First-principles data

formula; space group; case; theory; remark; result
rhombohedral Mg2NBr; R3m; -; PET-OMat-S (machine-learned potential); -; E_f -0.98 eV atom⁻¹
Sn2GeSe2S; Cm; -; PBEsol; -; "G_Hill 26.66 GPa; Young's modulus E in the Hill approximation 66.76 GPa; highest Γ-point phonon frequency of the simulation cell 218.1 cm-1; alloy formation enthalpy from the P3m1 parent compounds Sn2GeSe3 and Sn2GeS3 4.482 meV/atom; νH 0.252; longitudinal sound velocity vl (polycrystalline) 3.738 km/s"
Y2ScPt6Pd3; C2/m; -0.75% biaxial strain in the (010) plane; PET-MAD-S 1.6 (machine-learned potential); -; "ΔE vs. the undeformed cell 1.417 meV/atom; mean in-plane stress (negative in compression) -1.810 GPa"
orthorhombic AgTiB; Cmcm; +2.4% biaxial strain in the (100) plane; PBEsol; without LO-TO splitting; maximum zone-center phonon frequency (no LO-TO splitting) 774 cm-1